DFT results

When H_i at the a-SiO$_2$/a-InGaZnO$_4$ interface (model no. 2) (amorphous SiO$_2$ layer, 4.0 Å away from interface 2, bonded to 1 oxygen when the charge is +1 and to 1 silicon when it is -1) is calculated with r²SCAN (remark: one site in one model; one charge is only metastable; the same calculation in HSE06 missed its lab check), the (0/-1) charge transition level above the VBM of amorphous InGaZnO$_4$ is 1.67 eV.
We ran B3LYP-D4/C-PCM with no outer waters on the aqueous [GaBr(H$_2$O)$_5$]²⁺ ion (octahedral structure, 2S + 1 = 1) and found that its bond distance d(O–H) for the H with the most positive atomic charge is 0.974 Å, its zero-point energy (ZPE) is 333.5 kJ mol⁻¹ and its coordination number of gallium is 6.
We ran ωB97M-V//ωB97X-D3(BJ) on the gas-phase dissociative electron attachment e⁻ + PH2(SMe) → PH(SMe) + H⁻ (remark: not checked against measurements) and found that its thermochemical threshold at 0 K is 2.39 eV.
We ran r2SCAN-D4//ωB97X-D3(BJ) on the gas-phase ion-pair formation e⁻ + Cp → C5H4⁺ (SMILES [C]1C=CC=C1) + H⁻ + e⁻ (parent molecule: cyclopentadienyl radical) (remark: not checked against measurements) and found that its thermochemical threshold at 0 K is 12.40 eV.